Relaxed structures from a DFT study of these cases:
- an O vacancy with added 2 H near the interface of amorphous HfO2 on amorphous SiO2
- an O vacancy near the interface of amorphous HfO2 on amorphous SiO2

They can include metastable forms and reference structures, such as a clean host or a free molecule. Learned potentials proposed many of the starting structures, and made any amorphous part.

A periodic cell (H2Hf40O149Si35, charge +4), relaxed in r2SCAN:
226
Lattice="11 0 0 0 11 0 0 0 24.3671" pbc="T T T"
O 7.033 3.752 0.021
Si 7.924 2.387 0.141
Hf 7.987 7.29 0.217
O 0.423 8.76 0.175
Hf 3.353 10.871 0.192
O 1.234 3.133 0.516
O 6.91 1.277 0.816
Hf 4.253 7.693 0.847
O 1.546 0.186 0.957
O 9.258 2.776 1.014
Hf 10.572 4.563 1.119
O 6.203 7.969 1.206
O 8.985 8.746 1.375
Hf 10.659 10.489 1.358
O 8.732 5.799 1.478
Hf 7.189 10.072 1.482
O 3.85 0.977 1.828
O 3.369 9.293 1.862
O 8.854 0.182 1.977
Hf 1.952 1.937 2.107
O 0.673 5.783 2.228
O 3.482 6.732 2.42
O 4.287 3.497 2.534
O 0.053 1.214 2.647
Hf 5.61 2.006 2.669
O 0.244 9.059 2.783
O 5.765 10.791 2.857
O 7.366 3.008 2.951
Hf 9.182 1.901 3.124
O 9.829 4.073 3.188
Hf 1.69 7.607 3.241
Hf 7.935 4.969 3.276
O 7.538 9.165 3.308
O 1.389 3.294 3.436
Hf 9.357 8.306 3.418
Hf 3.704 10.438 3.512
Hf 4.115 5.15 3.672
O 6.065 5.595 3.666
O 2.395 0.882 3.906
Hf 0.425 4.949 4.311
O 8.43 6.693 4.326
O 8.184 0.623 4.387
O 10.979 7.103 4.365
O 2.242 5.939 4.531
O 2.776 8.749 4.468
O 5.332 1.663 4.595
Hf 6.663 10.149 4.854
O 10.077 2.303 5.13
Hf 1.191 1.963 5.151
O 4.679 10.194 5.219
O 3.965 3.909 5.306
O 9.385 9.118 5.282
O 7.721 4.438 5.427
O 6.199 8.208 5.47
O 4.525 6.326 5.574
Hf 6.598 6.263 5.748
O 0.345 0.157 5.778
O 1.36 3.899 5.822
O 10.244 5.286 5.995
Hf 9.256 0.298 6.091
Hf 9.919 7.293 6.199
Hf 4.171 8.39 6.154
Hf 4.547 2.248 6.359
Hf 9.153 3.604 6.587
Hf 2.836 5.168 6.58
O 2.533 1.659 6.652
O 7.338 10.646 6.691
O 8.147 6.826 7.057
O 0.538 8.023 7.125
O 8.468 1.816 7.16
Hf 0.854 10.058 7.343
O 2.819 9.731 7.378
O 4.963 0.593 7.541
O 3.235 7.032 7.462
O 6.03 2.913 7.593
O 9.823 10.325 7.82
O 3.52 3.708 7.927
O 5.149 8.781 7.896
O 0.079 3.061 7.976
O 1.338 5.504 8.03
O 5.935 5.807 8.029
Hf 6.846 0.992 8.236
Hf 1.908 2.27 8.537
O 8.879 4.277 8.473
O 0.931 0.512 8.749
Hf 1.761 7.413 8.794
Hf 4.089 10.356 8.944
Hf 7.887 6.078 8.952
Hf 5.201 4.036 9.232
Hf 10.892 4.648 9.215
O 9.892 6.528 9.241
Hf 4.988 7.393 9.327
O 3.398 1.288 9.51
O 0.52 8.967 9.56
O 6.18 10.48 9.599
O 8.508 1.168 9.687
O 3.273 8.493 9.684
O 7.023 7.646 9.791
Hf 10.147 10.882 9.785
O 3.89 5.793 9.893
O 6.041 2.232 10.063
O 6.95 4.671 10.186
O 1.454 3.538 10.28
O 1.155 6.285 10.489
Hf 8.031 2.952 10.611
O 9.163 9.315 10.693
O 9.912 3.725 10.904
Hf 10.505 7.708 10.878
O 4.052 3.651 10.992
Hf 7.145 9.385 10.971
O 10.91 0.919 11.252
O 5.222 8.348 11.292
O 3.963 10.603 11.264
Hf 4.272 1.689 11.383
Hf 2.671 5.094 11.4
O 9.03 6.661 11.819
Hf 0.349 2.67 11.898
Si 4.25 9.31 12.174
O 7.375 10.873 12.246
O 2.492 1.898 12.433
O 7.901 2.446 12.476
O 0.43 7.835 12.611
O 5.463 1.589 12.939
O 3.576 5.992 12.914
O 1.128 4.382 12.972
O 7.31 8.191 12.971
O 2.975 8.678 12.958
Si 7.021 1.21 13.063
Si 8.443 7.021 13.25
O 5.227 9.721 13.446
Si 1.872 1.343 13.839
O 1.645 10.76 13.771
O 0.444 2.065 13.867
O 7.769 5.77 14.018
Si 0.085 7.501 14.142
Si 6.223 8.659 14.119
Si 2.175 9.33 14.191
Si 4.338 6.102 14.306
O 9.482 7.723 14.29
O 9.735 4.067 14.368
Si 0.347 4.473 14.438
O 5.43 7.312 14.498
O 7.393 0.975 14.646
O 5.027 4.652 14.592
O 0.451 6.059 14.722
O 1.022 8.538 14.978
O 2.895 1.594 15.085
Si 8.462 4.78 15.095
O 7.08 9.382 15.309
O 3.285 9.581 15.433
O 3.365 6.393 15.613
Si 7.706 10.837 15.692
O 0.941 3.829 15.829
O 7.234 3.94 15.801
Si 5.62 4.046 15.964
O 9.254 10.906 16.197
O 5.059 2.553 16.325
O 9.152 5.591 16.322
Si 3.61 1.9 16.473
O 0.442 1.345 16.866
Si 3.194 10.006 16.916
O 6.932 0.178 17.141
Si 1.019 2.884 17.117
Si 3.984 6.289 17.095
O 4.96 4.983 17.167
O 3.832 0.411 17.293
Si 10.057 0.683 17.369
O 2.607 2.7 17.453
O 4.968 7.574 17.467
Si 8.772 5.794 17.855
O 7.286 6.394 17.934
O 2.501 9.165 18.017
O 9.193 1.842 18.132
O 2.827 6.487 18.23
O 0.221 3.438 18.43
O 9.815 6.816 18.526
Si 6.204 7.382 18.505
Si 6.939 10.41 18.495
O 8.737 4.391 18.639
O 6.878 8.868 18.553
O 10.307 10.561 18.551
H 4.996 0.685 19.032
Si 9.706 3.163 18.967
Si 2.449 7.844 19.041
O 5.744 0.207 19.442
O 0.972 7.786 19.61
O 7.99 10.784 19.806
Si 10.45 7.342 19.894
O 5.755 6.992 19.994
Si 9.724 10.279 20.015
O 3.513 8.294 20.174
O 9.665 8.724 20.339
O 9.557 2.93 20.575
O 7.083 2.15 20.723
Si 6.812 0.621 20.753
Si 4.599 7.443 21.049
O 10.314 6.235 21.06
O 10.196 0.228 21.184
Si 8.287 2.949 21.576
O 3.797 6.174 21.591
O 7.672 4.385 21.899
O 6.307 10.838 21.985
O 5.3 8.422 22.154
O 1.235 10.17 22.434
O 0.801 1.87 22.522
O 1.063 7.357 22.533
Si 0.105 0.392 22.567
Si 10.666 6.465 22.641
O 2.495 4.083 22.741
O 5.109 4.246 22.71
O 8.418 2.084 22.941
Si 3.749 5.13 22.854
Si 6.099 9.555 22.995
Si 6.609 4.676 23.12
Si 1.443 8.754 23.239
O 9.56 7.41 23.335
Si 1.91 2.712 23.402
O 6.746 6.221 23.468
O 10.746 5.162 23.589
O 3.108 1.637 23.656
O 7.498 9.221 23.683
O 2.961 8.849 23.776
O 10.218 0.119 23.852
O 3.792 6.066 24.16
H 10.584 8.284 24.272
O 5.244 10.095 24.261

A periodic cell (H2Hf40O149Si35, charge +3, net moment 1 μB), relaxed in r2SCAN:
226
Lattice="11 0 0 0 11 0 0 0 24.3671" pbc="T T T"
O 7.017 3.74 0.042
Si 7.905 2.373 0.141
Hf 7.967 7.287 0.191
O 0.397 8.757 0.154
Hf 3.342 10.87 0.183
O 1.199 3.112 0.505
O 6.889 1.269 0.827
Hf 4.233 7.691 0.818
O 1.527 0.165 0.947
O 9.241 2.764 1.014
Hf 10.549 4.56 1.101
O 6.181 7.97 1.185
Hf 10.634 10.475 1.336
O 8.965 8.742 1.357
O 8.717 5.802 1.476
Hf 7.165 10.063 1.466
O 3.829 0.983 1.824
O 3.362 9.289 1.851
O 8.832 0.17 1.973
Hf 1.915 1.912 2.095
O 0.664 5.764 2.211
O 3.481 6.729 2.407
O 4.31 3.515 2.531
O 0.03 1.193 2.636
Hf 5.6 2.004 2.666
O 0.232 9.043 2.763
O 5.749 10.78 2.849
O 7.357 3.002 2.963
Hf 9.166 1.889 3.122
O 9.82 4.064 3.18
Hf 1.686 7.599 3.228
Hf 7.931 4.965 3.281
O 7.521 9.15 3.295
O 1.378 3.272 3.432
Hf 9.344 8.297 3.399
Hf 3.695 10.429 3.507
Hf 4.117 5.155 3.674
O 6.068 5.6 3.679
O 2.373 0.862 3.901
Hf 0.422 4.936 4.295
O 8.433 6.688 4.325
O 10.976 7.094 4.345
O 8.172 0.612 4.384
O 2.237 5.928 4.516
O 2.768 8.739 4.458
O 5.309 1.65 4.589
Hf 6.657 10.134 4.849
O 10.072 2.289 5.127
Hf 1.185 1.948 5.155
O 4.672 10.18 5.215
O 3.959 3.901 5.303
O 9.377 9.114 5.262
O 7.726 4.436 5.437
O 6.197 8.197 5.477
O 4.52 6.316 5.579
O 0.338 0.145 5.789
O 1.351 3.891 5.814
Hf 6.593 6.25 5.768
O 10.245 5.279 5.98
Hf 9.247 0.288 6.091
Hf 9.916 7.286 6.176
Hf 4.165 8.381 6.161
Hf 4.536 2.238 6.359
Hf 9.165 3.596 6.597
Hf 2.822 5.153 6.58
O 2.524 1.654 6.655
O 7.327 10.639 6.686
O 8.157 6.827 7.061
O 0.522 8.008 7.119
O 8.457 1.812 7.152
O 3.193 7.028 7.431
O 2.813 9.727 7.386
Hf 0.844 10.042 7.359
O 4.954 0.583 7.549
O 6.021 2.907 7.581
O 9.809 10.317 7.82
O 3.515 3.697 7.926
O 5.139 8.755 7.906
O 0.071 3.058 7.976
O 1.332 5.484 8.044
O 5.94 5.808 8.021
Hf 6.835 0.989 8.243
O 8.877 4.27 8.48
Hf 1.898 2.261 8.551
O 0.913 0.511 8.749
Hf 1.754 7.397 8.796
Hf 7.895 6.081 8.954
Hf 4.088 10.341 8.961
Hf 5.201 4.026 9.231
Hf 10.889 4.635 9.243
O 9.89 6.509 9.283
Hf 4.994 7.384 9.361
O 3.386 1.269 9.519
O 0.523 8.96 9.542
O 6.174 10.466 9.607
O 8.509 1.174 9.677
O 3.271 8.471 9.682
O 7.03 7.635 9.815
Hf 10.129 10.879 9.789
O 3.894 5.779 9.884
O 6.046 2.229 10.044
O 6.947 4.675 10.183
O 1.455 3.519 10.289
O 1.165 6.279 10.506
Hf 8.033 2.959 10.606
O 9.162 9.3 10.689
O 9.92 3.705 10.915
Hf 10.533 7.716 10.912
O 4.055 3.638 10.989
Hf 7.146 9.382 11.003
O 10.912 0.906 11.246
O 5.215 8.34 11.31
O 3.95 10.583 11.277
Hf 4.243 1.674 11.403
Hf 2.674 5.08 11.418
Hf 0.355 2.641 11.939
O 9.101 6.666 11.891
Si 4.268 9.314 12.22
O 7.443 10.916 12.199
O 2.492 1.9 12.467
O 7.895 2.484 12.474
O 0.478 7.921 12.614
O 5.479 1.577 12.911
O 3.596 5.99 12.902
Si 7.043 1.221 13.047
O 1.143 4.377 12.976
O 7.363 8.215 12.982
O 3.062 8.698 13.1
Si 8.519 7.077 13.312
O 5.329 9.766 13.406
Si 1.897 1.353 13.907
O 0.441 2.027 13.878
O 1.753 10.767 13.86
O 7.813 5.86 14.101
Si 6.262 8.677 14.127
Si 0.173 7.594 14.158
O 9.745 4.108 14.323
Si 4.357 6.12 14.3
O 9.562 7.818 14.32
Si 0.351 4.53 14.436
Si 2.345 9.389 14.391
O 5.437 7.345 14.47
O 7.412 0.971 14.619
O 5.071 4.682 14.576
O 0.477 6.113 14.678
O 1.136 8.552 15.041
O 2.897 1.697 15.132
Si 8.486 4.789 15.111
O 7.136 9.384 15.308
O 3.378 6.386 15.599
O 3.463 9.67 15.554
Si 7.747 10.851 15.683
O 0.903 3.881 15.831
O 7.248 3.947 15.787
Si 5.626 4.044 15.954
O 9.296 10.955 16.162
O 5.065 2.563 16.309
O 9.217 5.526 16.357
Si 3.602 1.934 16.548
O 0.438 1.416 16.88
O 6.974 0.192 17.114
Si 1.015 2.947 17.133
Si 3.966 6.261 17.096
Si 3.738 9.918 17.113
O 4.941 4.954 17.159
O 3.828 0.547 17.439
Si 10.068 0.719 17.366
O 2.603 2.827 17.464
O 4.993 7.499 17.457
Si 8.795 5.781 17.873
O 7.3 6.354 17.909
O 2.586 9.192 17.989
O 9.189 1.872 18.13
O 2.813 6.497 18.221
Si 6.798 10.352 18.416
O 0.207 3.487 18.453
O 9.829 6.829 18.51
Si 6.219 7.337 18.494
O 6.92 8.809 18.532
O 10.279 10.59 18.545
O 8.731 4.409 18.704
H 4.871 0.6 18.849
Si 9.701 3.171 18.987
Si 2.463 7.908 18.987
O 5.658 0.216 19.361
O 0.982 7.834 19.586
O 7.906 10.762 19.742
Si 10.469 7.378 19.866
O 5.77 6.967 19.994
Si 9.637 10.29 19.977
O 3.512 8.267 20.184
O 9.64 8.733 20.312
O 9.528 2.907 20.593
Si 6.729 0.592 20.663
O 7.039 2.116 20.721
O 10.323 6.259 21.032
Si 4.593 7.408 21.031
O 10.1 0.221 21.178
Si 8.24 2.908 21.568
O 3.808 6.124 21.572
O 7.623 4.345 21.902
O 6.246 10.795 21.908
O 5.28 8.366 22.177
O 1.172 10.156 22.395
Si 0.045 0.378 22.531
O 0.759 1.853 22.504
O 1.059 7.344 22.536
Si 10.655 6.463 22.615
O 2.459 4.068 22.734
O 5.072 4.209 22.759
Si 3.719 5.11 22.848
O 8.382 2.063 22.948
Si 6.074 9.544 22.957
Si 6.579 4.646 23.132
Si 1.416 8.758 23.214
O 9.542 7.401 23.316
Si 1.868 2.693 23.383
O 6.725 6.192 23.476
O 3.07 1.623 23.64
O 10.722 5.159 23.571
O 7.473 9.22 23.661
O 10.189 0.116 23.844
O 2.93 8.87 23.761
O 3.743 6.067 24.143
H 10.562 8.276 24.247
O 5.229 10.101 24.23

A periodic cell (H2Hf40O149Si35, charge +2), relaxed in r2SCAN:
226
Lattice="11 0 0 0 11 0 0 0 24.3671" pbc="T T T"
O 7.04 3.711 0.037
Si 7.947 2.358 0.142
Hf 8.011 7.323 0.148
O 0.501 8.747 0.24
Hf 3.339 10.807 0.175
O 1.188 3.202 0.556
O 6.944 1.254 0.847
Hf 4.301 7.617 0.878
O 9.271 2.777 1.021
Hf 10.575 4.573 1.116
O 1.633 0.186 1.152
O 6.238 7.98 1.164
O 9.018 8.752 1.339
Hf 7.221 10.081 1.433
Hf 10.734 10.528 1.417
O 8.716 5.847 1.483
O 3.952 0.887 1.829
O 3.445 9.264 1.863
O 8.899 0.18 1.966
Hf 2.154 2.032 2.073
O 0.66 5.803 2.235
O 3.459 6.691 2.449
O 4.124 3.368 2.505
O 0.089 1.273 2.725
Hf 5.621 1.955 2.667
O 0.237 9.047 2.813
O 7.354 2.998 2.942
O 5.826 10.781 2.882
Hf 9.196 1.897 3.111
O 9.807 4.085 3.181
Hf 7.901 4.964 3.234
O 7.535 9.107 3.247
Hf 1.671 7.586 3.254
O 1.433 3.342 3.417
Hf 9.338 8.251 3.359
Hf 3.73 10.432 3.491
O 5.994 5.493 3.629
Hf 4.038 5.072 3.667
O 2.467 0.929 3.879
Hf 0.39 4.937 4.309
O 8.383 6.657 4.312
O 8.173 0.591 4.355
O 10.943 7.082 4.36
O 2.758 8.747 4.462
O 5.303 1.665 4.585
O 2.204 5.928 4.552
Hf 6.693 10.063 4.824
Hf 1.155 1.94 5.061
O 10.042 2.298 5.123
O 9.309 9.087 5.232
O 4.708 10.148 5.194
O 3.895 3.864 5.299
O 7.687 4.41 5.421
O 6.179 8.137 5.441
O 4.489 6.271 5.562
O 0.31 0.125 5.702
Hf 6.554 6.191 5.75
O 1.298 3.863 5.816
O 10.203 5.28 5.993
Hf 9.224 0.295 6.06
Hf 4.149 8.35 6.132
Hf 9.857 7.287 6.174
Hf 4.484 2.196 6.342
O 2.463 1.627 6.615
Hf 9.13 3.587 6.581
Hf 2.776 5.132 6.582
O 7.314 10.616 6.669
O 8.414 1.8 7.124
O 8.098 6.798 7.051
O 0.485 8 7.097
O 2.794 9.703 7.342
Hf 0.835 10.038 7.271
O 3.16 7.008 7.42
O 4.914 0.546 7.516
O 5.966 2.875 7.564
O 9.799 10.277 7.753
O 3.463 3.667 7.915
O 5.109 8.721 7.881
O 0.016 3.041 7.973
O 1.288 5.474 8.036
O 5.886 5.766 8.007
Hf 6.797 0.957 8.209
Hf 1.847 2.238 8.512
O 8.823 4.238 8.469
O 0.879 0.474 8.684
Hf 1.703 7.388 8.78
Hf 7.84 6.043 8.94
Hf 4.051 10.318 8.934
Hf 5.151 3.995 9.218
Hf 10.84 4.613 9.233
O 9.83 6.48 9.27
Hf 4.939 7.354 9.337
O 3.342 1.246 9.481
O 0.469 8.938 9.528
O 8.46 1.128 9.63
O 6.124 10.433 9.572
O 3.221 8.458 9.652
Hf 10.092 10.819 9.726
O 6.97 7.59 9.805
O 3.842 5.757 9.883
O 5.993 2.193 10.023
O 6.899 4.634 10.169
O 1.41 3.508 10.259
O 1.118 6.273 10.504
Hf 7.991 2.913 10.571
O 9.096 9.263 10.636
O 9.868 3.675 10.887
Hf 10.476 7.696 10.895
O 4.015 3.617 10.977
Hf 7.089 9.351 10.98
O 10.86 0.874 11.16
O 3.908 10.56 11.244
O 5.155 8.311 11.286
Hf 4.208 1.647 11.367
Hf 2.62 5.047 11.416
Hf 0.301 2.591 11.9
O 9.073 6.648 11.921
O 7.381 10.901 12.135
Si 4.217 9.294 12.196
O 2.411 1.873 12.359
O 7.854 2.449 12.44
O 0.405 8.025 12.577
O 5.435 1.551 12.885
O 1.065 4.346 12.942
Si 7.002 1.187 13.021
O 3.505 5.918 12.954
O 7.32 8.216 12.965
O 3.001 8.695 13.074
Si 8.476 7.089 13.329
O 5.278 9.745 13.378
O 0.369 1.918 13.796
Si 1.894 1.429 13.865
O 7.749 5.901 14.144
Si 0.132 7.676 14.122
Si 6.2 8.65 14.112
O 2.033 10.863 14.07
O 9.681 4.181 14.267
Si 4.32 6.06 14.327
O 9.52 7.851 14.32
Si 0.28 4.601 14.385
O 5.383 7.302 14.395
Si 2.411 9.366 14.442
O 7.402 0.903 14.567
O 5.052 4.629 14.59
O 0.471 6.181 14.586
O 2.844 2.155 14.942
O 1.091 8.634 15.004
Si 8.433 4.8 15.118
O 7.05 9.336 15.312
O 3.556 9.379 15.607
O 7.239 3.865 15.74
O 3.44 6.336 15.69
Si 7.615 10.832 15.722
O 0.76 3.942 15.784
Si 5.628 3.995 15.964
O 9.136 10.918 16.275
Si 3.426 2.066 16.435
O 4.969 2.565 16.378
O 9.128 5.528 16.382
O 0.271 1.496 16.811
O 6.68 0.205 17.001
O 3.332 0.579 17.054
Si 0.867 3.007 17.087
Si 3.653 9.996 17.098
O 5.113 4.967 17.191
Si 4.131 6.27 17.153
Si 9.963 0.736 17.409
O 2.463 2.942 17.406
O 5.173 7.494 17.477
Si 8.889 5.841 17.932
O 2.631 9.177 18.041
Si 5.782 10.293 17.96
O 9.053 1.902 18.121
O 7.619 6.797 18.117
O 3.012 6.497 18.309
O 0.07 3.546 18.408
O 10.176 6.627 18.484
Si 6.321 7.535 18.628
O 10.373 10.689 18.585
O 8.62 4.461 18.736
O 6.58 9.142 18.757
H 5.552 1.361 19.026
Si 9.584 3.189 18.973
Si 2.614 7.906 19.048
O 5.736 0.45 19.311
O 1.176 7.753 19.703
Si 10.645 7.309 19.855
Si 9.806 10.262 20.035
O 5.871 6.957 20.071
O 3.671 8.322 20.221
O 9.806 8.659 20.198
O 8.262 10.755 20.17
Si 6.908 0.443 20.597
O 9.518 2.845 20.571
O 7.036 2.019 20.781
O 10.419 6.23 21.057
Si 4.692 7.417 21.097
O 10.648 10.994 21.195
Si 8.24 2.812 21.564
O 3.842 6.162 21.625
O 6.156 10.702 21.778
O 7.688 4.279 21.901
O 5.338 8.298 22.313
O 1.103 7.412 22.544
Si 0.306 0.378 22.61
O 0.907 1.895 22.551
Si 10.704 6.509 22.625
O 5.141 4.2 22.704
O 2.521 4.103 22.771
O 1.607 10.287 22.768
Si 3.806 5.108 22.864
Si 6.096 9.587 22.946
O 8.443 2.012 22.972
Si 6.648 4.614 23.108
O 9.597 7.469 23.298
Si 1.557 8.722 23.335
Si 1.922 2.774 23.476
O 6.822 6.157 23.458
O 10.773 5.233 23.618
O 7.502 9.286 23.675
O 10.384 0.116 23.881
O 3.066 8.693 23.872
O 3.091 1.751 23.951
O 3.876 5.972 24.219
O 5.269 10.2 24.213
H 10.65 8.307 24.323

A periodic cell (H2Hf40O149Si35, charge +2), relaxed in r2SCAN:
226
Lattice="11 0 0 0 11 0 0 0 24.3671" pbc="T T T"
O 7.022 3.676 0.07
Si 7.974 2.353 0.176
Hf 8.009 7.324 0.164
Hf 3.305 10.826 0.157
O 0.745 8.787 0.535
O 1.232 3.244 0.555
O 7.004 1.236 0.899
Hf 4.27 7.651 0.869
O 9.3 2.773 1.047
Hf 10.586 4.597 1.149
O 1.624 0.33 1.167
O 6.198 8.014 1.173
O 8.985 8.681 1.404
Hf 10.822 10.453 1.43
O 8.705 5.796 1.466
Hf 7.253 10.078 1.482
O 3.963 0.923 1.808
O 3.409 9.303 1.835
O 8.976 0.123 2.017
Hf 2.203 2.107 2.095
O 0.647 5.843 2.273
O 3.44 6.717 2.449
O 4.132 3.388 2.517
Hf 5.631 1.963 2.68
O 0.137 1.331 2.868
O 7.363 3.005 2.949
O 5.809 10.801 2.903
O 0.193 9.123 2.99
Hf 9.221 1.875 3.115
O 9.811 4.104 3.211
Hf 7.899 4.959 3.219
Hf 1.622 7.619 3.22
O 7.508 9.131 3.306
O 1.466 3.423 3.425
Hf 9.316 8.287 3.413
Hf 3.72 10.449 3.476
O 5.987 5.506 3.626
Hf 4.019 5.107 3.668
O 2.522 0.986 3.898
Hf 0.379 4.971 4.337
O 8.349 6.663 4.324
O 8.16 0.604 4.378
O 10.914 7.092 4.394
O 2.761 8.753 4.441
O 5.345 1.692 4.61
O 2.191 5.967 4.574
Hf 6.658 10.112 4.851
Hf 1.127 1.957 5.023
O 10.012 2.316 5.161
O 4.67 10.181 5.207
O 3.885 3.885 5.307
O 9.28 9.097 5.308
O 7.661 4.416 5.436
O 6.155 8.176 5.455
O 4.489 6.288 5.561
O 0.295 0.146 5.699
Hf 6.556 6.226 5.704
O 1.283 3.87 5.832
O 10.188 5.291 6.035
Hf 9.209 0.314 6.079
Hf 4.131 8.366 6.121
Hf 9.848 7.302 6.211
Hf 4.471 2.21 6.334
O 2.447 1.635 6.61
Hf 9.097 3.605 6.579
Hf 2.765 5.148 6.58
O 7.301 10.638 6.7
O 8.075 6.795 7.062
O 0.478 8.022 7.128
O 8.403 1.816 7.16
Hf 0.83 10.064 7.255
O 3.161 7.021 7.431
O 2.784 9.705 7.354
O 4.902 0.564 7.529
O 5.949 2.889 7.581
O 9.806 10.297 7.774
O 3.45 3.683 7.927
O 5.098 8.737 7.888
O 0.021 3.044 8.015
O 1.281 5.497 8.054
O 5.859 5.777 8.055
Hf 6.786 0.975 8.222
Hf 1.85 2.247 8.495
O 8.818 4.239 8.497
O 0.896 0.471 8.694
Hf 1.707 7.409 8.788
Hf 7.824 6.04 8.945
Hf 4.035 10.333 8.931
Hf 5.146 4.013 9.216
Hf 10.84 4.624 9.244
O 9.81 6.491 9.3
Hf 4.939 7.372 9.337
O 3.341 1.262 9.503
O 0.465 8.946 9.57
O 6.114 10.443 9.584
O 8.458 1.121 9.658
O 3.225 8.477 9.677
Hf 10.11 10.819 9.736
O 6.967 7.595 9.825
O 3.825 5.781 9.894
O 5.993 2.2 10.044
O 6.896 4.635 10.19
O 1.419 3.53 10.283
O 1.112 6.291 10.522
Hf 8.005 2.923 10.569
O 9.1 9.273 10.659
O 9.877 3.684 10.913
Hf 10.477 7.7 10.91
O 4.021 3.634 10.992
Hf 7.092 9.367 10.966
O 10.874 0.883 11.175
O 5.17 8.333 11.328
O 3.915 10.582 11.277
Hf 4.24 1.666 11.363
Hf 2.623 5.061 11.402
Hf 0.317 2.598 11.9
O 9.084 6.664 11.974
Si 4.228 9.319 12.22
O 7.346 10.89 12.172
O 2.433 1.868 12.371
O 7.866 2.447 12.443
O 0.409 8.044 12.607
O 5.439 1.575 12.924
O 3.526 5.946 12.944
Si 7.004 1.201 13.033
O 1.085 4.35 12.968
O 7.331 8.248 13.009
O 3 8.714 13.097
Si 8.483 7.12 13.369
O 5.248 9.766 13.447
O 0.387 1.91 13.81
Si 1.919 1.455 13.874
Si 0.133 7.684 14.141
Si 6.208 8.682 14.139
O 7.763 5.934 14.202
O 2.106 10.9 14.181
O 9.691 4.188 14.254
Si 4.341 6.084 14.303
Si 0.29 4.608 14.39
O 5.398 7.327 14.442
O 9.53 7.874 14.371
Si 2.411 9.371 14.456
O 7.44 0.927 14.584
O 5.078 4.662 14.595
O 0.478 6.19 14.615
O 2.846 2.227 14.949
O 1.091 8.652 15.037
Si 8.461 4.804 15.123
O 7.034 9.373 15.363
O 3.433 6.354 15.666
O 3.535 9.307 15.678
O 0.744 3.941 15.802
O 7.261 3.886 15.765
Si 7.599 10.872 15.755
Si 5.653 4.029 15.965
Si 3.433 2.13 16.432
O 4.97 2.619 16.384
O 9.203 5.484 16.394
O 9.099 10.932 16.387
O 0.277 1.491 16.872
O 6.635 0.29 17.008
O 3.313 0.604 17.006
Si 0.865 3.022 17.109
Si 4.127 6.301 17.112
Si 3.737 10.07 17.06
O 5.141 5.037 17.185
O 2.462 2.96 17.429
Si 9.972 0.741 17.488
O 5.126 7.564 17.508
Si 8.922 5.8 17.929
O 7.604 6.726 18.026
O 2.546 9.283 18.108
H 1.65 9.676 18.083
Si 5.771 10.474 18.063
O 9.106 1.877 18.272
O 2.975 6.537 18.252
O 0.088 3.575 18.432
O 10.157 6.647 18.514
Si 6.339 7.465 18.572
O 6.744 9.12 18.576
O 10.44 10.649 18.633
O 8.638 4.453 18.763
Si 9.628 3.211 19.064
Si 2.618 7.838 19.13
H 7.465 9.508 19.209
O 5.695 0.283 19.445
O 1.151 7.816 19.683
Si 10.632 7.285 19.907
O 8.156 10.579 20.03
O 5.938 7.037 20.059
Si 9.787 10.246 20.081
O 3.729 8.327 20.172
O 9.791 8.64 20.22
Si 6.861 0.49 20.565
O 7.221 2.025 20.689
O 9.611 2.963 20.668
O 10.509 6.195 21.078
Si 4.765 7.47 21.13
O 10.522 0.032 21.256
Si 8.287 2.851 21.609
O 3.915 6.21 21.626
O 7.654 4.288 21.947
O 6.328 10.875 21.926
O 5.435 8.434 22.233
O 0.846 1.901 22.591
O 0.994 7.524 22.611
Si 0.254 0.379 22.681
O 2.499 4.121 22.722
O 5.11 4.193 22.734
Si 10.646 6.571 22.677
O 1.543 10.298 22.826
Si 3.788 5.122 22.87
O 8.471 2.034 23.001
Si 6.144 9.695 23.003
O 9.363 7.402 23.114
Si 6.612 4.609 23.166
Si 1.92 2.784 23.46
O 6.719 6.147 23.545
Si 1.515 8.744 23.516
O 10.768 5.31 23.682
O 3.127 8.716 23.775
O 7.514 9.33 23.758
O 10.326 0.082 23.928
O 3.106 1.754 23.862
O 3.807 5.995 24.211
O 5.252 10.265 24.229
